CdInAlO$_{4}$ [Cm], Vac$_\text{Cd}^{×}$ center, under -1.6% of biaxial strain in the (11-20) plane (on the ordered crystal's own axes), 28-atom cell, from the pure elements by PBEsol+D3(BJ) (remark: doubtful: it includes the strain energy of another functional's geometry) -> ΔE$_{f}$ 5.43 eV
In$_{2}$GaAl$_{3}$N$_{6}$ [P3m1], H$_\text{i}^{×}$ center, 36-atom cell, from the pure elements by DFT-PBE -> ΔE$_{f}$ 1.51 eV